Crystal	System	Theory	Remark	Result
a-Ge₀.₉Al₀.₁O₁.₉₅ deposited on 4H-SiC	-	r2SCAN meta-GGA	a learned potential made the glass	insulator density 3.483 g cm⁻³; optical dielectric constant of the insulator 2.551
largely disordered Sr₃Cr/a-ZrO₂ interface, with 2 interfacial O atoms per nm²	-	r2SCAN meta-GGA	a learned potential made the glass; this method failed its lab check	effective gate work function φm,eff 3.373 eV
P_Si at the SiO₂/Si(001) interface, interface model with a dimer	2D concentration of 1.69×10¹⁴ atoms per cm²	HSE06 hybrid DFT	includes band bending; an idealized interface; this method failed its lab check	ΔV_dopant (electron energy, SiO₂ − Si) -0.40 eV
Ti₅Si₃ (101̄0)/ZnTe (110) interface	-	r²SCAN+rVV10 with HSE06 band edges	this method failed a lab check: a barrier's change between two metals on one substrate	Schottky barrier Φn 1.03 eV; Schottky barrier Φp 1.01 eV
film of Fe (111) on hexagonal CdS (101̄0)	-	r²SCAN+rVV10	-	smallest cross-interface atomic separation 2.23 Å; interface dipole Δ -0.98 eV
film of AlF₃ (101̄4) on SiGe (110)	-	r²SCAN+rVV10	-	work of separation 0.63 J/m^2; smallest cross-interface atomic separation 1.85 Å; interface dipole Δ 1.20 eV
BaWO₄ (001) on an InP (100) substrate	-	r²SCAN+rVV10 with HSE06 band edges	-	valence-band edge of BaWO₄ above that of InP -3.78 eV; conduction-band edge of BaWO₄ above that of InP 1.05 eV
NbRuSb (110) on a MnO₂ (110) substrate	-	r²SCAN+rVV10 with HSE06 band edges	-	valence-band edge of NbRuSb above that of MnO₂ 0.94 eV; conduction-band edge of NbRuSb above that of MnO₂ 0.16 eV
OsAl₂ (001) on a ZnSe (110) substrate	-	r²SCAN+rVV10 with HSE06 band edges	-	valence-band edge of OsAl₂ above that of ZnSe 0.79 eV; conduction-band edge of OsAl₂ above that of ZnSe -0.52 eV
crystalline ScVN2 on amorphous ZrO2 with 7 O/nm² between them	-	r2SCAN meta-GGA	a learned potential made the glass	work function of the separated electrode 5.105 eV
MoSi₂ in contact with InAs (110)	-	r²SCAN with HSE06 band edges	this method failed a lab check: a barrier's change between two contacts on one III–V crystal; this method failed a lab check: a barrier's change between two nitrides or other such compounds on Si or Ge	Schottky barrier Φn -0.57 eV; Schottky barrier Φp 0.82 eV
film of hexagonal CdSe (101̄0) on BaHCl (001)	-	r²SCAN+rVV10	-	work of separation 0.28 J/m^2; smallest cross-interface atomic separation 3.44 Å; interface dipole Δ 0.10 eV
crystalline Nb3Zn on amorphous ZrO2 with 4.5 O/nm² between them	-	r2SCAN meta-GGA	a learned potential made the glass	work function of the separated electrode 5.063 eV; unrelaxed work of separation 3.555 J/m^2
film of PtSi (100) on As₂Te₃ (001)	-	r²SCAN+rVV10	this method failed a lab check: work of separation	work of separation 1.37 J/m^2
amorphous SiO2/largely crystalline HfO2 with an oxide layer of 75% Ba and 25% Sc	-	r2SCAN meta-GGA	a learned potential made the glass	Vth change -1.130 V; Δt (thickness added to the stack) 2.877 Å; energy per cation relative to the crystalline oxide -1.113 eV
Cr₃Si in contact with Si (001), with H segregated at the interface	-	r2SCAN meta-GGA	-	interfacial energy 1.76 J/m^2